First-principles data

At the PET-MAD-S 1.6 (machine-learned potential) level, ordered SrSe$_{0.8}$Te$_{0.2}$ (I4/m, No. 87) shows a shear modulus (VRH average) of 27.51 GPa, an E$_{VRH}$ of 67.78 GPa, an elastic stiffness constant C$_{11}$ of 89.76 GPa, an elastic stiffness constant C$_{12}$ of 22.55 GPa, an elastic stiffness constant C$_{13}$ of 14.75 GPa and an elastic stiffness constant C$_{33}$ of 96.05 GPa.